Simulation summary

hcp ruthenium (11-20) surface with 7.5 carbon atoms per square nanometer, deposited at random sites and annealed, mean value from 2 model surfaces, 80 Å² per periodic surface cell | r²SCAN | d(Ru–C), mean over bonds between added atoms and substrate 2.08 Å
CsCl-type RuAl(110) with one C adatom per surface cell, A = 101 Å² per surface cell | r²SCAN | d(Ru–C), mean over bonds between added atoms and substrate 1.84 Å